Q: What does HSE06 give for Li3LaSb2 (space group P-3m1, No. 164)?
A: The theoretical energy band gap is 0.44 eV.

Q: What does HSE06 give for Tl2HgPtBr6 (space group Fm-3m, No. 225)?
A: The theoretical energy band gap is 0.00 eV.